Simulation summary

| formula | theory | remark | result |
|---|---|---|---|
| tetragonal MgSiAs<sub>2</sub>(101) with a fcc Al(100) overlayer | r2SCAN+rVV10 | this method failed a lab check: work of separation | separation work 0.988 J m⁻² |
| Pd(111) bonded to HfO<sub>2</sub>(101) (tetragonal zirconia structure) | r2SCAN+rVV10 | this method failed a lab check: a work of adhesion's change between two substrates | ideal work of separation (W<sub>sep</sub>) 1.33 J m⁻²; W<sub>adh</sub> (upper limit 2 × metal surface energy) 1.33 J m⁻²; contact angle θ 107 ° |